Computed values

With DFT-PBEsol, we obtain for polar orthorhombic (Pca21) Hf0.5Zr0.5O2 with V on 12.5% of the cation sites and N on 6.25% of the anion sites (stress-free, one quasi-random Hf14Zr14V4O60N4 cell, single domain, axis 1 the long one and 3 along the polarization as counted from fluorite) (remark: not checked against measurements) an elastic stiffness constant C44 of 71 GPa, an elastic stiffness constant C55 of 38 GPa and an elastic stiffness constant C66 of 85 GPa.